Simulation summary

ordered In<sub>0.25</sub>Ga<sub>0.75</sub>Te<sub>0.75</sub>Se<sub>0.25</sub> in P3m1, biaxial ε<sub>∥</sub> = -1.5%, (0001) plane; PET-OMat-S+D3(BJ) (machine-learned potential); volume 29.1 Å³/atom
Nb<sub>2</sub>TiAu<sub>2</sub> in I4/mmm; r²SCAN; volume 17.4 Å³/atom
Pb<sub>3</sub>SnSe<sub>4</sub> in R-3m; r²SCAN; volume 28.9 Å³/atom
Ni2Ir in P-6m2; HISS (remark: doubtful: the cell isn't fully relaxed); volume 12.6 Å³/atom